| Formula | Space group | Functional | Incompressibility [GPa] |
|---|---|---|---|
| ZrSnTe | P4/nmm | r²SCAN+rVV10 | 92 |